First-principles data

A Zn atom (bonded to 4 O; 2.92 Å from the defect) at interstitial H (charge -1; as a hydroxyl; nearest metals Ga at 2.4 Å, Zn at 2.5 Å, Zn at 2.9 Å, Zn at 2.9 Å and Ga at 3.1 Å) in a-InGaZnO4 model prepared by cooling at 3 K/ps was studied in r2SCAN (remark: not checked against measurements; a learned potential made the glass; metals trap two of the electrons, and in HSE06 such forms are almost never as stable as charge +1; without the cell's charged background, about 0.2 eV higher per unit of positive charge; with the core hole its sign may differ), where its initial-state Zn 1s core-level binding energy shift relative to the Zn average in the defect-free film equals -0.30 eV and its Zn 1s binding energy shift in the initial-state approximation, relative to the same atom without the defect equals 0.01 eV.